According to DFT-r2SCAN, Ag2AlBO4 (space group I-4) has a shear modulus of 46.4 GPa, an elastic modulus (E) of 127 GPa, a ν of 0.37, a crystal density of 6.07 g/cm3, a bulk modulus (K) of 158 GPa and an elastic anisotropy (universal index) of 0.42.